Q: What does PBEsol give for Na$_{i}$ in AlN (aluminum nitride) (net charge +1 e)?
A: The on-site force constant of Na along the softest direction is 13.7 eV/Å², the on-site force constant of Na along the intermediate principal axis is 19.1 eV/Å² and the on-site spring constant k$_{max}$ of sodium in the direction of greatest stiffness is 19.1 eV/Å².